Computed values

| Formula | Space group | Theory | Result | experiment |
|---|---|---|---|---|
| Nb2CaSr3O9 | P-3c1 | r²SCAN | magnetic moment per atom 0.0 Bohr magnetons per atom | - |
| Bi2HgSe2Br4 | P21/c | PBEsol | formation energy per atom -0.5 eV/atom | - |
| Ti5ON4 | Immm | r²SCAN with the coupling to phonons | r2SCAN Sommerfeld coefficient 25.68 mJ/(mol K²) | - |
| B4N3F3 | P-62m | r²SCAN+rVV10 | average volume per atom 10 Å3/atom | - |
| PbBaF6 | P1 | r²SCAN+rVV10 | formation energy per atom -3.0 eV/atom | - |
| NbSnS2 | P-6m2 | PBEsol | crystallographic density Dx 5.60 g/cm^3; density of states at the Fermi level 0.28 per eV per atom | NbSnS2 (P63/mmc): density 5.51 g/cm³ (X-ray density, X-ray powder diffraction) |
| hexagonal ZrP | - | phonons alone in PBEsol, at 300 K | electron λ_mfp(300 K) 11.4 nm | - |
| In2Te3Se2 | Cmc21 | r²SCAN+rVV10 | average volume per atom 32 Å3/atom | - |